Calculated properties

rev-vdW-DF2 run on Ir(CH2CHCH2)(CH2CCH2)(ads) → Ir(CH2CHCH2)(ads) + CH2CCH2(ads) on IrSi(011) with Si termination, axes b < a < c finished: breaking Ir-C bond distance at the TS = 3.37 angstrom, imaginary frequency of the transition state (magnitude, rigid slab) = 86 cm^-1, net atomic Bader charges summed over the adsorbate in the transition state = -1.86 e, zero-point vibrational energy correction to the forward reaction barrier = -0.05 eV